Calculated properties

- CaSb₂SrZn(010) surface (Cmc2₁), Sr termination above Sb: r²SCAN+rVV10 directionally averaged tensile surface stress 0.4 N/m
- potassium hexabromoselenate(IV) (K₂SeBr₆) (P4/mnc), (101) surface plane, Br termination above KBr: r²SCAN+rVV10 directionally averaged tensile surface stress 0.0 N/m